Computed values

r2SCAN predicts that ordered Cd0.25Hg0.75S0.25Te0.75 (No. 160) has a ΔE_f of -0.3 eV/atom.
TPSS gives ZnCd2MgS3O (No. 6) (remark: doubtful: it includes the strain energy of another functional's geometry) a ΔE_f of -1.0 eV/atom.
LDA gives Mg3SSeTe (No. 8) (remark: doubtful: it includes the strain energy of another functional's geometry) a ΔE_f of -1.2 eV/atom.
vdW-DF2 predicts that intermetallic AgPdCuSn (No. 119) has a ΔE_f of 0.0 eV/atom.
r2SCAN predicts that intermetallic Zr2Co2Ni (No. 71) has a ΔE_f of -0.2 eV/atom.
r2SCAN predicts that velikite (SnHgCu2S4) has a ΔE_f of -0.4 eV/atom.
PET-MAD-S 1.6 (machine-learned potential) gives the sodium rhodium telluride NaRhTe2 (No. 164) a ΔE_f of -0.7 eV/atom.
r2SCAN predicts that MgZn3S2Se2 (C2) has a ΔE_f of -1.1 eV/atom.
vdW-DF-cx gives the strontium zinc oxide Sr2ZnO3 (No. 71) a ΔE_f of -2.4 eV/atom.
LDA gives the manganese nickel palladium selenide MnNiPdSe6 (No. 149) (remark: not the ground state; doubtful: it includes the strain energy of another functional's geometry) a ΔE_f of -0.3 eV/atom.
SOGGA gives intermetallic Ti2Pd3 (No. 12) a ΔE_f of -0.6 eV/atom.
r²SCAN+rVV10 predicts that the zirconium tungsten platinum sulfide ZrWPtS6 (No. 156) has a ΔE_f of -1.0 eV/atom.